- WMoS4, sheet: LDA calculated smallest direct gap 1.853 eV
- ZrSnS4, sheet: LDA calculated smallest direct gap 0.772 eV
- CsTlCl3 (Fm-3m, #225), -2% biaxial strain parallel to (001): PBEsol calculated smallest direct gap 1.206 eV
- ordered Ge0.5Si0.5O2 (P21, #4), +1% biaxial strain parallel to (001): rSCAN calculated smallest direct gap 4.983 eV
- ordered Sn0.25Si0.25Ge0.5 (I-42d, #122): HSE06@PBE calculated smallest direct gap 1.029 eV
- Ba2AlNbO6 (Fm-3m, #225): HSE06 calculated smallest direct gap 4.495 eV
- MoSSe (P-3m1, #164), -1.5% biaxial strain parallel to (0001): HSE06@PBE calculated smallest direct gap 2.387 eV
- Ga2AlB3N6 (R3, #146), under 3 GPa pressure: r2SCANh calculated smallest direct gap 2.831 eV